Calculated properties

gaseous TiF(OH)3⁺, doublet, cation of: fluorotrihydroxotitanium; ωB97X-D3(BJ); largest O-Ti-O angle 118 degrees
gaseous Ti(NHMe)(OMe)3, name: trimethoxo(methylamido)titanium; ωB97X-D3(BJ); largest O-Ti-O angle 114 degrees